Computed values

At the LAK on r2SCAN geometries level, an In atom (bonded to 5 O; 3.09 Å from the defect) at an O vacancy (charge +2; the missing O was bonded to 1 In, 1 Ga and 1 Zn; nearest metals Ga at 2.2 Å, In at 2.5 Å, Zn at 2.6 Å, In at 3.1 Å and Ga at 3.5 Å) in In-Ga-Zn oxide (amorphous, 3:2:1 metal atomic ratio) (remark: such values missed their lab check, which had only other elements; a learned potential made the glass) shows a ¹¹⁵In NQCC (C_Q) of -307 MHz.